2H-MoS$_{2}$ (P63/mmc) substitutionally doped with tin to 7.7×10²⁰ cm⁻³ (4.17% of the molybdenum sites) (3D bulk layered phase, charge-neutral ordered dopants, undoped r2SCAN+rVV10 cell, mm2 dopant site, no spin-orbit) was studied in TASK on r2SCAN+rVV10 geometries (remark: not checked against measurements; another form is close in energy, and other methods may prefer it; its carriers are neither clearly free nor bound), where its magnetic moment per impurity atom equals 1.99 Bohr magnetons, its on-site magnetic moment of tin equals 0.04 Bohr magnetons and its magnetic moment on the ligands of Sn equals 0.00 Bohr magnetons. Within DFT (r2SCAN), α-Ga$_{2}$O$_{3}$ (R-3c) with W at 3.12% of the Ga positions and a dopant density of 1.3 × 10²¹ /cm³ (periodic neutral dopants, r2SCAN lattice of the undoped material, dopant site symmetry 3, SOC not included) (remark: not checked against measurements) is found to have a magnetic moment per impurity atom of 2.93 Bohr magnetons, an on-site magnetic moment of tungsten of 2.22 Bohr magnetons and a magnetic moment on the ligands of W of 0.13 Bohr magnetons. Within HSE06 on r2SCAN geometries, Mn-doped InGaZnO$_{4}$ (R3m, 11.1% of Ga sites substituted, 1.4×10²¹ cm⁻³) (gallium and zinc occupying different crystal layers, neutral dopant superlattice, r2SCAN cell parameters of the undoped host, SOC excluded) (remark: not checked against measurements) is found to have a magnetic moment per impurity atom of 4 Bohr magnetons, an on-site magnetic moment of manganese of 3.74 Bohr magnetons and a magnetic moment on the ligands of Mn of 0.05 Bohr magnetons. Within TASK on r2SCAN geometries, GaN (space group P63mc) doped with 2.7×10²¹ cm⁻³ Pb (6.25% of the Ga sublattice) (periodic charge-neutral doping, pristine r2SCAN lattice constants, SOC not included) (remark: not checked against measurements; its carriers are neither clearly free nor bound) is found to have a magnetic moment per impurity atom of 0.62 Bohr magnetons, an on-site magnetic moment of lead of 0.15 Bohr magnetons and a magnetic moment on the ligands of Pb of 0.41 Bohr magnetons. heavily Mo-doped In$_{2}$O$_{3}$ (Ia-3) with 3.12% substitution on the In sublattice (9.5×10²⁰ cm⁻³) (neutral dopants periodically arranged on sites of symmetry -3 with 6-fold oxygen coordination, undoped lattice constants from r2SCAN, SOC omitted) was studied in LAK on r2SCAN geometries (remark: not checked against measurements; another form is close in energy, and other methods may prefer it; dopant states pin the Fermi level, so the carrier count is an estimate), where its magnetic moment per impurity atom equals 2.93 Bohr magnetons, its on-site magnetic moment of molybdenum equals 2.44 Bohr magnetons and its magnetic moment on the ligands of Mo equals 0.07 Bohr magnetons. Within TASK on r2SCAN+rVV10 geometries, 2H-WS$_{2}$ (P63/mmc) substitutionally doped with fluorine to 3.7×10²⁰ cm⁻³ (1% of the sulfur sites) (bulk layered crystal, periodic neutral dopants, undoped r2SCAN+rVV10 lattice, site symmetry m, no SOC) (remark: not checked against measurements; another form is close in energy, and other methods may prefer it) is found to have a magnetic moment per impurity atom of 1 Bohr magnetons, an on-site magnetic moment of fluorine of 0.04 Bohr magnetons and a magnetic moment on the ligands of F of 0.81 Bohr magnetons. InP (F-43m) with C on 1.56% of the In sites (3.1×10²⁰ cm⁻³) (periodic array of neutral dopants, at the undoped r2SCAN+rVV10 lattice, site symmetry 3m, no spin-orbit coupling) was studied in DFT (r2SCAN) (remark: not checked against measurements; another form is close in energy, and other methods may prefer it), where its magnetic moment per impurity atom equals 1 Bohr magnetons, its on-site magnetic moment of carbon equals 0.33 Bohr magnetons and its magnetic moment on the ligands of C equals 0.02 Bohr magnetons. Within DFT (r2SCAN), Zn2SnO4 (P4122) with Ti on 12.5% of the Zn sites (3.1×10²¹ cm⁻³) (periodic array of neutral dopants, site beside 6 O, at the undoped r2SCAN lattice, no spin-orbit coupling) (remark: not checked against measurements) is found to have a magnetic moment per impurity atom of 1.07 Bohr magnetons, an on-site magnetic moment of titanium of 0.91 Bohr magnetons and a magnetic moment on the ligands of Ti of -0.02 Bohr magnetons. ZnSe (F-43m) at 6.25% Ga occupancy of the Zn site (1.4×10²¹ Ga atoms per cm³) (periodic charge-neutral doping, pristine r2SCAN lattice constants, SOC not included) was studied in DFT (r2SCAN) (remark: not checked against measurements; its carriers are neither clearly free nor bound), where its magnetic moment per impurity atom equals 0.87 Bohr magnetons, its on-site magnetic moment of gallium equals 0.24 Bohr magnetons and its magnetic moment on the ligands of Ga equals 0.30 Bohr magnetons. tetragonal SnO$_{2}$ (P42/mnm) with 4.17% of the Sn atoms replaced by Mn (1.1×10²¹ cm⁻³) (periodic charge-neutral doping, pristine r2SCAN lattice constants, SOC not included) was studied in DFT (r2SCAN) (remark: not checked against measurements), where its magnetic moment per impurity atom equals 3 Bohr magnetons, its on-site magnetic moment of manganese equals 2.90 Bohr magnetons and its magnetic moment on the ligands of Mn equals -0.02 Bohr magnetons. 3C-SiC:Zn (F-43m, [Zn] = 3.0×10²¹ cm⁻³, 6.25% of Si sites) (periodic charge-neutral doping, pristine r2SCAN lattice constants, SOC not included) was studied in LAK on r2SCAN geometries (remark: not checked against measurements; its carriers are neither clearly free nor bound), where its magnetic moment per impurity atom equals 1.98 Bohr magnetons, its on-site magnetic moment of zinc equals 0.19 Bohr magnetons and its magnetic moment on the ligands of Zn equals 0.70 Bohr magnetons. Hf-doped InAs (F-43m, 5.6×10²⁰ cm⁻³, 3.12% of In sites substituted) (neutral dopants in a periodic supercell, lattice constants fixed at the undoped r2SCAN+rVV10 values, without SOC) was studied in LAK on r2SCAN geometries (remark: not checked against measurements; dopant states pin the Fermi level, so the carrier count is an estimate), where its magnetic moment per impurity atom equals 0.58 Bohr magnetons, its on-site magnetic moment of hafnium equals 0.26 Bohr magnetons and its magnetic moment on the ligands of Hf equals -0.03 Bohr magnetons. 4H-SiC (space group P6₃mc) in which Mg replaces 6.25% of the Si atoms (3.0×10²¹ cm⁻³) (ordered neutral k-site dopants, 4 C neighbors, undoped-host lattice (r2SCAN), site sym. 3m, w/o SOC) was studied in DFT (r2SCAN) (remark: not checked against measurements; another form is close in energy, and other methods may prefer it), where its magnetic moment per impurity atom equals 2 Bohr magnetons, its on-site magnetic moment of magnesium equals 0.08 Bohr magnetons and its magnetic moment on the ligands of Mg equals 0.98 Bohr magnetons. Within TASK on r2SCAN geometries, cubic BN (F-43m) with Zn at 1.56% of the B positions and a dopant density of 1.3 × 10²¹ /cm³ (periodic charge-neutral doping, pristine r2SCAN lattice constants, SOC not included) (remark: not checked against measurements; its carriers are neither clearly free nor bound) is found to have a magnetic moment per impurity atom of 0.98 Bohr magnetons, an on-site magnetic moment of zinc of 0.12 Bohr magnetons and a magnetic moment on the ligands of Zn of 0.38 Bohr magnetons. α-Ga$_{2}$O$_{3}$ (R-3c) with Nb at 3.12% of the Ga positions and a dopant density of 1.3 × 10²¹ /cm³ (periodic charge-neutral doping, pristine r2SCAN lattice constants, SOC not included) was studied in TASK on r2SCAN geometries (remark: not checked against measurements), where its magnetic moment per impurity atom equals 2 Bohr magnetons, its on-site magnetic moment of niobium equals 1.58 Bohr magnetons and its magnetic moment on the ligands of Nb equals -0.04 Bohr magnetons. Within DFT (r2SCAN), cubic SrTiO3 (Pm-3m) with Nb on 12.5% of the Ti sites (2.1×10²¹ cm⁻³) (periodic array of neutral dopants, at the undoped r2SCAN lattice, site symmetry m-3m) (remark: not checked against measurements; forms that distort the whole host were lower; the moment in the relaxation may come from a coarse k-mesh) is found to have a magnetic moment per impurity atom of 0.60 Bohr magnetons.